{"formula": "amorphous SiO2 with one OH group to six Si (modelled as Si36O75H6)", "case": "reaction Si-O + NH3 → Si-NH2 + H-O of one molecule with one Si-O bond, at one 1.63 Å bond picked for a low transition state, with the attacked Si bonded to 4 O, and the leaving O to 2 Si at an angle of 138° to the bond, in the product", "xc": "r²SCAN+rVV10", "remark": "the glass is a bond-switching model", "Si–O distance for the scissile bond (attacked to departing atom) [Å]": 2.77, "Si(attacked)–N(molecule) distance [Å]": 1.73, "distance between the N of the molecule and the transferred H [Å]": 1.66, "O···H distance (leaving atom to transferred atom) [Å]": 1.01}
{"formula": "glassy Si2N2O", "case": "reaction Si-O + H2O → Si-OH + H-O of one molecule with one Si-O bond, product structure, for one Si–O bond (1.63 Å, Si–O–Si angle 120°) chosen for a low-lying TS, with 3 O and 1 N around the attacked Si and 2 Si around the leaving O", "xc": "r²SCAN+rVV10", "remark": "a learned potential made the glass; the attacked bond doesn't fully break", "Si–O distance for the scissile bond (attacked to departing atom) [Å]": 1.94, "Si(attacked)–O(molecule) distance [Å]": 1.66, "distance between the O of the molecule and the transferred H [Å]": 2.55, "O···H distance (leaving atom to transferred atom) [Å]": 1.00}
{"formula": "methylated silica glass (SiCOH) with three Si atoms per methyl group (simulation cell Si30C10O55H30)", "case": "reaction Si-O + HCl → Si-Cl + H-O of one molecule with one Si-O bond, reactant geometry with the molecule by one typical bond, r(Si–O) = 1.62 Å, θ(Si–O–Si) = 137°, CN(attacked Si) = 4 O, CN(leaving O) = 2 Si", "xc": "r²SCAN+rVV10", "remark": "the glass is a bond-switching model", "Si–O distance for the scissile bond (attacked to departing atom) [Å]": 1.62, "Si(attacked)–Cl(molecule) distance [Å]": 3.67, "distance between the Cl of the molecule and the transferred H [Å]": 1.30, "O···H distance (leaving atom to transferred atom) [Å]": 2.50}
{"formula": "organosilicate glass (SiCOH) with 25% of the bridging O atoms replaced by CH2 (Si32C16O48H32 supercell)", "case": "reaction Si-O + HCl → Si-Cl + H-O of one molecule with one Si-O bond, representative site, bond length 1.62 Å, first shell of attacked Si: 3 O + 1 C, first shell of leaving O: 2 Si at 142° to the bond, product-state value", "xc": "r²SCAN+rVV10", "remark": "the glass is a bond-switching model; the attacked bond doesn't fully break", "Si–O distance for the scissile bond (attacked to departing atom) [Å]": 1.79, "Si(attacked)–Cl(molecule) distance [Å]": 2.31, "distance between the Cl of the molecule and the transferred H [Å]": 3.71, "O···H distance (leaving atom to transferred atom) [Å]": 1.01}
{"formula": "porous organosilicate glass (SiCOH) with two methyl groups to three Si (modelled as Si27C18O45H54)", "case": "reaction Si-O + H2 → Si-H + H-O of one molecule with one Si-O bond, at one 1.62 Å bond picked as typical, with the attacked Si bonded to 3 O and 1 C, and the leaving O to 2 Si at an angle of 139° to the bond, in the product", "xc": "r²SCAN+rVV10", "remark": "the glass is a bond-switching model", "Si–O distance for the scissile bond (attacked to departing atom) [Å]": 3.31, "Si···H separation of the attacked centre and the guest molecule's attacking atom [Å]": 1.48, "internuclear distance r between the attacking and transferred H atoms of the molecule [Å]": 2.91, "O···H distance (leaving atom to transferred atom) [Å]": 0.97}
{"formula": "fluorosilicate glass (SiOF) with 7% F (modelled as Si36F8O68)", "case": "reaction Si-O + H2 → Si-H + H-O of one molecule with one Si-O bond, at one 1.63 Å bond picked for a low product, with the attacked Si bonded to 4 O, and the leaving O to 2 Si at an angle of 123° to the bond, with the molecule beside it, before it reacts", "xc": "r²SCAN+rVV10", "remark": "the glass is a bond-switching model", "Si–O distance for the scissile bond (attacked to departing atom) [Å]": 1.63, "Si···H separation of the attacked centre and the guest molecule's attacking atom [Å]": 3.07, "internuclear distance r between the attacking and transferred H atoms of the molecule [Å]": 0.74, "O···H distance (leaving atom to transferred atom) [Å]": 2.84}
{"formula": "amorphous Y2Si2O7", "case": "reaction Si-O + H2O → Si-OH + H-O of one molecule with one Si-O bond, at one 1.64 Å bond picked as typical, with the attacked Si bonded to 4 O, and the leaving O to 1 Si and 2 Y at angles of 97° and 124° to the bond, in the product", "xc": "r²SCAN+rVV10", "remark": "a learned potential made the glass; other bonds change too", "Si–O distance for the scissile bond (attacked to departing atom) [Å]": 3.47, "Si(attacked)–O(molecule) distance [Å]": 1.80, "distance between the O of the molecule and the transferred H [Å]": 2.78, "O···H distance (leaving atom to transferred atom) [Å]": 1.02}
{"formula": "Si42C10O64 model of amorphous silicon oxycarbide containing 9 at.% carbon and no hydrogen", "case": "reaction Si-O + HCl → Si-Cl + H-O of one molecule with one Si-O bond, product structure, for one Si–O bond (1.65 Å, Si–O–Si angle 92°) chosen for a low-lying TS, with 3 O and 1 C around the attacked Si and 2 Si around the leaving O", "xc": "r²SCAN+rVV10", "remark": "the glass is a bond-switching model", "Si–O distance for the scissile bond (attacked to departing atom) [Å]": 2.76, "Si(attacked)–Cl(molecule) distance [Å]": 2.06, "distance between the Cl of the molecule and the transferred H [Å]": 2.63, "O···H distance (leaving atom to transferred atom) [Å]": 0.96}
{"formula": "glassy SiO2", "case": "reaction Si-O + H2S → Si-SH + H-O of one molecule with one Si-O bond, reactant geometry with the molecule by one typical bond, r(Si–O) = 1.62 Å, θ(Si–O–Si) = 128°, CN(attacked Si) = 4 O, CN(leaving O) = 2 Si", "xc": "r²SCAN+rVV10", "remark": "a learned potential made the glass", "Si–O distance for the scissile bond (attacked to departing atom) [Å]": 1.62, "Si(attacked)–S(molecule) distance [Å]": 3.70, "distance between the S of the molecule and the transferred H [Å]": 1.33, "O···H distance (leaving atom to transferred atom) [Å]": 1.92}
{"formula": "a-SiOCN (11 at.% H, Si40O40N18C10H14 supercell)", "case": "reaction Si-O + H2O → Si-OH + H-O of one molecule with one Si-O bond, one 1.68 Å bond in a 133° Si–O–Si bridge, selected for low TS energy, attack at the Si center bearing 2 O and 2 C, leaving O shared by 2 Si, evaluated with the still intact molecule next to the bond", "xc": "r²SCAN+rVV10", "remark": "the glass is a bond-switching model", "Si–O distance for the scissile bond (attacked to departing atom) [Å]": 1.70, "Si(attacked)–O(molecule) distance [Å]": 1.98, "distance between the O of the molecule and the transferred H [Å]": 0.97, "O···H distance (leaving atom to transferred atom) [Å]": 2.71}
{"formula": "glassy phosphosilicate network of composition Si32P4O74 with 0.125 P atoms per Si", "case": "reaction Si-O + HF → Si-F + H-O of one molecule with one Si-O bond, after reaction at a typical 1.6 Å bond between the Si under attack (4 O neighbors) and the leaving O (2 Si neighbors, bond angle 156°)", "xc": "r²SCAN+rVV10", "remark": "the glass is a bond-switching model", "Si–O distance for the scissile bond (attacked to departing atom) [Å]": 2.69, "Si(attacked)–F(molecule) distance [Å]": 1.58, "distance between the F of the molecule and the transferred H [Å]": 4.07, "O···H distance (leaving atom to transferred atom) [Å]": 0.97}
{"formula": "glassy Al2SiO5", "case": "reaction Si-O + H2O → Si-OH + H-O of one molecule with one Si-O bond, at one 1.57 Å bond picked for a low transition state, with the attacked Si bonded to 4 O, and the leaving O to 1 Si and 1 Al at an angle of 147° to the bond, with the molecule beside it, before it reacts", "xc": "r²SCAN+rVV10", "remark": "a learned potential made the glass; other bonds change too", "Si–O distance for the scissile bond (attacked to departing atom) [Å]": 1.59, "Si(attacked)–O(molecule) distance [Å]": 2.99, "distance between the O of the molecule and the transferred H [Å]": 1.01, "O···H distance (leaving atom to transferred atom) [Å]": 1.62}